Simulation summary

An ordered substitutional alloy with Ga occupying 1/16 of the Ru sites in elemental ruthenium (P63/mmc) (charge-neutral Ru15Ga cell with P-6m2 symmetry, under [0001] uniaxial tensile stress, remaining stresses zero) was studied in RPBE, where its true stress in tension at 15% strain equals 27.9 GPa. An ordered substitutional alloy with Pd occupying 1/16 of the W sites in wolfram (Im-3m) (W15Pd cell in Pm-3m, no net charge, uniaxial-stress tension in [100], other stress components zero) was studied in GGA-PBEsol, where its true stress in tension at 15% strain equals 21.6 GPa and its true stress in tension at 17.5% strain equals 19.4 GPa. Within r²SCAN, indium monoarsenide (F-43m) (under [211] uniaxial tensile stress) is found to have a true stress in tension at 1% strain of 0.77 GPa, a true stress in tension at 2.5% strain of 1.93 GPa, a true stress in tension at 5% strain of 3.80 GPa, a true stress in tension at 7.5% strain of 5.56 GPa, a true stress in tension at 10% strain of 7.14 GPa and a true stress in tension at 12.5% strain of 8.49 GPa. An ordered substitutional alloy with Ir occupying 1/8 of the Ti sites in titanium(III) nitride (Fm-3m) (neutral Ti7IrN8 cell of symmetry Fm-3m, in tension along [100], other stresses relaxed) was studied in r²SCAN, where its true stress in tension at 1% strain equals 3.19 GPa, its true stress in tension at 1.75% strain equals 4.34 GPa, its true stress in tension at 2.5% strain equals 4.51 GPa, its true stress in tension at 5% strain equals 6.64 GPa, its true stress in tension at 7.5% strain equals 8.62 GPa and its true stress in tension at 10% strain equals 12.6 GPa. Within GGA-PBEsol, LiF (Fm-3m) (in tension along [110], other stresses relaxed) (remark: past the first instability in r2SCAN) is found to have a true stress in tension at 30% strain of 12.9 GPa and a true stress in tension at 32.5% strain of 12.7 GPa. An ordered substitutional alloy with Ti occupying 1/16 of the Mo sites in molybdenum (Im-3m) (Mo15Ti cell in Pm-3m, no net charge, uniaxial-stress tension in [100], other stress components zero) was studied in GGA-PBEsol, where its true stress in tension at 1% strain equals 3.67 GPa, its true stress in tension at 2.5% strain equals 8.86 GPa, its true stress in tension at 5% strain equals 16.7 GPa, its true stress in tension at 7.5% strain equals 23.2 GPa, its true stress in tension at 10% strain equals 27.8 GPa and its true stress in tension at 12.5% strain equals 30.1 GPa. Within GGA-PBEsol, cobalt monoaluminide (Pm-3m) (under [221] uniaxial tensile stress) (remark: past the first instability in r2SCAN) is found to have a true stress in tension at 17.5% strain of 29.7 GPa, a true stress in tension at 20% strain of 30.3 GPa, a true stress in tension at 22.5% strain of 30.6 GPa, a true stress in tension at 25% strain of 30.5 GPa, a true stress in tension at 27.5% strain of 30.1 GPa and a true stress in tension at 30% strain of 29.2 GPa. Within GGA-PBEsol, germanium(II) telluride (R3m) (polar rhombohedral structure, in uniaxial strain normal to (11-20), lateral lattice held) (remark: past the first instability in r2SCAN) is found to have a true stress in tension at 6% strain of 5.23 GPa, a true stress in tension at 9% strain of 7.05 GPa, a true stress in tension at 12% strain of 8.39 GPa, a true stress in tension at 15% strain of 9.29 GPa, a true stress in tension at 18% strain of 9.82 GPa and a true stress in tension at 21% strain of 10.1 GPa. Within rev-vdW-DF2, boron nitride (P63/mmc) (hexagonal layered structure stretched along [10-10], all other stress components relaxed) is found to have a true stress in tension at 13.8% strain of 81.4 GPa, a true stress in tension at 15% strain of 85.2 GPa, a true stress in tension at 17.5% strain of 87.0 GPa, a true stress in tension at 20% strain of 85.5 GPa and a true stress in tension at 22.5% strain of 80.2 GPa. zinc monoxide (P63mc) (wurtzite-type, uniaxial deformation normal to (11-20) without Poisson relaxation) was studied in r²SCAN, where its true stress in tension at 1.2% strain equals 2.51 GPa, its true stress in tension at 3% strain equals 6.08 GPa, its true stress in tension at 6% strain equals 11.7 GPa, its true stress in tension at 9% strain equals 16.6 GPa, its true stress in tension at 12% strain equals 20.9 GPa and its true stress in tension at 15% strain equals 24.1 GPa.